sodalite-type Ca4Al6WO16 in #217
functional: MS2
calculated minimum direct energy gap: 4.20 eV

CdI2-type TiCl2
functional: r²SCAN+D3
remark: in its own antiferromagnetic order
net magnetic moment μ: 0.00 μB per atom

KH3Se2O6 in #60
functional: HSE06+D3
calculated band gap: 6.28 eV
expt.: optical gap = 4.88 eV (single crystal, 293 K, optical absorption edge)

rhombohedral B4C in R-3m
functional: B3LYP
c33: 552 GPa
c44: 166 GPa
c66: 213 GPa